crystal	space group	theory	result
tetragonal BaB6O (112)	P4/mmm	r²SCAN	electron work function 3.80 eV
monoclinic Ba3Sn3Bi4	C2/m	r²SCAN	ΔE_f -0.57 eV atom⁻¹